With r2SCAN+rVV10, we obtain for Na2SrPbCl6 (R3) a m* of holes parallel to the (001) plane of 5.2 m₀ and a hole effective mass along the c axis of 17 m₀.
With DFT-r2SCAN, we obtain for Pb(N3)Cl (P21/m) a hole effective mass along the a axis of 0.42 m₀, an effective hole mass parallel to b of 1.5 m₀ and an effective mass of holes along c* of 19 m₀.
Calculations on NaV4O8 (Cm) with r2SCAN+U yield an effective hole mass parallel to b of 4.2 m₀ and a mh at 10° to [100] of 11 m₀.
With r2SCAN+rVV10, we obtain for HoICl2 (C2/m) an effective mass of holes along c* of 3.2 m₀, a hole effective mass along the a axis of 12 m₀ and an effective hole mass parallel to b of 20 m₀.
With DFT-r2SCAN, we obtain for ZnZrNb2O8 (P2) an effective hole mass parallel to b of 2.4 m₀, a hole mass mh at 5 degrees from [101] of 2.7 m₀ and a hole mass mh at 8 degrees from [10−1] of 13 m₀.
Calculations on C18H38N4O8 (P-1) with r2SCAN+rVV10 yield a hole effective mass along the a axis of 3.3 m₀ and an effective mass of holes at 4° to the ac-plane normal of 39 m₀.
Calculations on Pb2TeO6 (P-31c) with DFT-r2SCAN yield a m* of holes parallel to the (001) plane of 0.85 m₀ and a hole effective mass along the c axis of 0.61 m₀.
With r2SCAN+U, we obtain for Fr2AgCoF6 (Immm) a hole effective mass along the c axis of 1.5 m₀, a hole effective mass along the a axis of 10 m₀ and an effective hole mass parallel to b of 10 m₀.
Calculations on Gd2SCl4 (C2/c) with DFT-r2SCAN yield a hole effective mass along the c axis of 1.6 m₀, an effective hole mass parallel to b of 6.0 m₀ and a hole effective mass along a* of 11 m₀.
With r2SCAN+rVV10, we obtain for RbBiBe2Cl8 (R-3) a m* of holes parallel to the (001) plane of 7.3 m₀ and a hole effective mass along the c axis of 5.7 m₀.
Calculations on Nd2Br5 (P21/m) with r2SCAN+rVV10 yield an effective hole mass parallel to b of 3.5 m₀ and a mh* along [10−1] of 21 m₀.
With DFT-r2SCAN, we obtain for ScAsTe (Pnma) a hole effective mass along the a axis of 0.24 m₀, an effective hole mass parallel to b of 0.35 m₀ and a hole effective mass along the c axis of 1.5 m₀.